Simulation summary

PbGe2O6 (space group P42/mnm) was studied in HSE06, where its calculated minimum vertical gap between the valence and conduction bands equals 1.86 eV.
Within r²SCAN, L10 iron palladium is found to have a modulus of rigidity of 72 GPa and a tensile modulus of 192 GPa.
O7 Sb3 Ta1 (space group P-1, triclinic) was studied in DD-RSH-CAM with spin-orbit coupling, where its calculated band gap equals 4.0 eV.
Within r²SCAN, the (20-1) surface of WGeAs (space group C2/m) is found to have a surface energy σ of 1.1 J m⁻².
LaMgGa (space group P-62m) was studied in PBEsol, where its magnetic moment equals 0.0 μB/atom.
Within PBEsol, tetragonal Nb4N3 is found to have a bulk modulus B of 305 GPa.
Bi4 Te1 (space group P-3m1, trigonal) was studied in HSE06+D3, where its ρ equals 9.75 g/cm3 and its formation energy ΔE_cp relative to the most competing phases equals 1 meV atom⁻¹.
Within HSE06, HgGa4Sb4Te (space group R3m) is found to have a heat of formation of -0.3 eV atom⁻¹.
Within r2SCANh, Pb3SnTe4 (space group P4/mmm) is found to have a volume per atom of 34 Å³ per atom.
Within r²SCAN, Ca2 In1 Pd2 (space group C2/c, monoclinic) is found to have a resistivity ρ at 300 K of 20 μΩ-cm.
Within r²SCAN, Al1 Au2 Ti1 (space group Fm-3m, cubic) is found to have a modulus of rigidity of 26 GPa and a tensile modulus of 73 GPa.
Within r²SCAN, Rh1 W1 (space group Pmma, orthorhombic) is found to have a current spin polarisation (positive for majority spin) of 0.00 %, a ħω_p (minimum over directions) of 6.28 eV, a ħω_p (largest principal component) of 7.40 eV, a resistivity–mean free path product of 6.9 10⁻¹⁶ Ω m², a resistivity times electron mean free path along the axis where the product is smallest of 5.8 10⁻¹⁶ Ω m² and a (ρλ)_max (worst axis) of 8.1 10⁻¹⁶ Ω m².